Cu2 Ni2 O5 (P-3m1, #164) / r2SCAN+U / density 6.19 g cm⁻³ / decomposition energy (negative if stable) 123 meV/atom
Co3 La1 O8 Sr2 (Pbcm, #57) / r2SCAN+U / volume 12.5 Å^3/atom
Fe1 Mn1 Si1 (Pnma, #62) / r2SCAN / density 6.28 g cm⁻³ / decomposition energy (negative if stable) -24 meV/atom / energy of cohesion 4.54 eV atom⁻¹ / DOS(E_F) 0.29 per eV per atom
C3 Cr1 O6 (Cmcm, #63) / r2SCAN+U+rVV10 / theoretical E_g (direct) 2.29 eV
Li6AlCl9 (P-31m) / r2SCAN+rVV10 / magnetization M 0.00 μ_B/atom
Ga1 O5 Sr2 Y1 (P21/c, #14) / r2SCAN+U / density 5.08 g cm⁻³
TaMoO4 (I41md) / r2SCAN+U / formation enthalpy -2.71 eV atom⁻¹
Ti2Co3RhIn2 (P4/nmm), element: Co, hole: whole / r2SCAN, with a whole hole / full-core-hole (FCH) Co 1s photoabsorption cross section at the lowest-energy peak 0.033 Mb
Mg2(SO4)S (P-1) / r2SCAN+rVV10 / density 2.75 g cm⁻³ / decomposition energy (negative if stable) 81 meV/atom / energy of cohesion 4.66 eV atom⁻¹
Mo1 O6 Ru1 Sc1 (Pc, #7) / r2SCAN / density 5.58 g cm⁻³ / decomposition energy (negative if stable) 59 meV/atom / energy of cohesion 5.94 eV atom⁻¹
Cu2 F6 Sr1 (Fmmm, #69) / r2SCAN / formation enthalpy -2.54 eV atom⁻¹
Co2C (Pnnm) / r2SCAN / formation enthalpy 0.25 eV atom⁻¹ [experiment: formation enthalpy = 4 kcal/mol (orthorhombic, 298 K)]
ZnWN2 (P3m1), (11-20) surface / r2SCAN / work function φ 4.26 eV
Co12 P7 Ti2 (P-6, #174) / r2SCAN / volume 11.1 Å^3/atom
TiMnFeGa (F-43m) / r2SCAN+rVV10 / highest magnetic moment on any atom 3.28 μB / volume magnetization μ_0M 0.91 T / unsigned degree of spin polarisation at E_F 2 % / energy advantage of parallel spin alignment over the best alternative arrangement 127.7 meV per magnetic atom
As2 Se4 Zr3 (Immm, #71), (001) face / r2SCAN+D4 / work function φ 5.34 eV
Co1 O6 Pd1 Zr1 (Pc, #7) / r2SCAN+U / formation enthalpy -1.71 eV atom⁻¹
In1 Mo1 N2 (C2/m, #12), spin polarisation off / r2SCAN / volume 12.6 Å^3/atom
Ba1 Ge2 N5 Nb1 (P212121, #19) / r2SCAN / formation enthalpy -0.70 eV atom⁻¹
Fe1 Ga7 Pd2 (I4/mmm, #139), (101) face / r2SCAN / surface energy 1.02 J m-2
Ge3 N4 Y2 (P21, #4) / r2SCAN / volume 15.8 Å^3/atom
Ca1 Mn1 N3 Ti1 (Pmmn, #59) / r2SCAN / volume 12.4 Å^3/atom
AlVO3 (R3c) / r2SCAN+U / formation enthalpy -2.92 eV atom⁻¹
Mn3Ni (I4/mmm) / r2SCAN / highest magnetic moment on any atom 3.57 μB / volume magnetization μ_0M 0.92 T / unsigned degree of spin polarisation at E_F 27 % / energy advantage of parallel spin alignment over the best alternative arrangement -126 meV per magnetic atom